Within PET-MAD-S 1.6 (machine-learned potential), a neutral C interstitial in NaMg4Sc in F-43m (24-atom cell, from the pure elements) is found to have an energy of formation of 0.7 eV.
Within GGA-PBEsol, a neutral Si vacancy (V_Si) (site 8 of 9) in ordered Sn0.1Si0.9 in Cm (supercell of 30 atoms, under tin-rich conditions) (remark: doubtful: it includes the strain energy of another functional's geometry) is found to have an energy of formation of 3.6 eV.